Simulation summary

| Compound | Space group | System | Method | Remark | Result | observed |
|---|---|---|---|---|---|---|
| intermetallic TiMo3 | Immm, #71 | - | r²SCAN | - | volume 15.6 Å3/atom | - |
| Al4B2N4AsP | Cm, #8 | - | r²SCAN | - | average Al-site bond length (3 nearest neighbors) 1.934 angstrom | - |
| Sr2Al2O5 | P4/mmm | - | HSE06+BSE | - | binding energy of the first direct exciton 0.772 eV | - |
| lead tin sulfide PbSnS2 | Amm2, #38 | - | HISS | doubtful | directionally averaged hole effective mass (harmonic mean) 0.213 m₀ | - |
| K2HgSiTe4 | P4/nbm | P-42m order with 100% unlike pairs | GGA-PBEsol | - | calculated energy band gap 0.58 eV | - |
| N-Nb2O5 | - | -1% biaxial strain parallel to (001) | HISS | - | calculated energy band gap 3.94 eV | unstrained Nb2O5 (phase not stated): band gap 3.4 eV (approximate) |
| niobium hafnium oxide Nb2HfO6 | C2/c, #15 | - | MACE-MPA-0 (machine-learned potential) | - | bulk modulus B0 135 GPa | - |
| copper chromium gallium oxide Cu2CrGaO4 | P-3m1, #164 | collinear up-up-down state | DFT-LDA | - | highest spin magnetic moment among all atomic sites 2.569 μ_B; energy relative to the ferromagnetically initialized state -40.10 meV per Cr atom | - |
| Sr2Ca2Ga3GeN4 | Pm, #6 | - | GGA-PBEsol | - | calculated energy band gap 0.00 eV | - |
| intermetallic La2AuCu | Pmc21, #26 | - | HSEsol | - | calculated energy band gap 0.00 eV | - |
| Zn2MnPN4 | Amm2, #38 | - | GGA-PBEsol | - | formation energy from the elements -0.38 eV per atom | - |
| HfSi2O6 | C222 | at 5 GPa | r²SCAN | - | average electron effective mass 0.56 m₀ | - |